When indium antimonate (I4$_1$md) is calculated with r2SCAN meta-GGA, the volume is 12.3 Å³/atom.

When LaCu$_3$ (Pmmn) is calculated with r2SCAN meta-GGA, the volume is 18.4 Å³/atom.

We ran r²SCAN+U on Na$_2$FeIrO$_6$ (Cm) and found that its volume is 10.9 Å³/atom.

We ran r2SCAN meta-GGA on GaTiVO$_6$ (P4$_2$nm) and found that its volume is 10.0 Å³/atom.

We ran r2SCAN meta-GGA on LiLaNpO$_5$ (C2/c) and found that its volume is 14.7 Å³/atom.

When TlIn$_2$TiBr$_6$ (P$\bar{1}$) is calculated with r²SCAN+U+rVV10, the volume is 33.0 Å³/atom.

We ran r²SCAN+U on Ba$_3$CoScO$_6$ (R$\bar{3}$c) and found that its volume is 14.9 Å³/atom.

When SrAgZn$_2$F$_8$ (I$\bar{4}$) is calculated with r2SCAN meta-GGA, the volume is 13.4 Å³/atom.

When Sr$_2$InUS$_6$ (R3) is calculated with r²SCAN+rVV10, the volume is 25.4 Å³/atom.

We ran r2SCAN meta-GGA on Y$_3$Cu$_3$Zn (C2/m) and found that its volume is 20.5 Å³/atom.

We ran r2SCAN meta-GGA on VCr2Si (Ama2) and found that its volume is 11.8 Å³/atom.

We ran r2SCAN meta-GGA on CoNi2Sb6 (P-31m) and found that its volume is 20.8 Å³/atom.

We ran r2SCAN meta-GGA on Hf$_2$Co$_2$Cu (Immm) and found that its volume is 15.0 Å³/atom.

When Sr$_2$Eu$_2$SnF$_{10}$ (I4/mmm) is calculated with r2SCAN meta-GGA, the volume is 16.3 Å³/atom.

When C21H14BrFO2S (P-1) is calculated with r²SCAN+rVV10, the volume is 10.3 Å³/atom.

We ran r2SCAN meta-GGA on HfCrSi (P4/nmm) and found that its volume is 16.0 Å³/atom.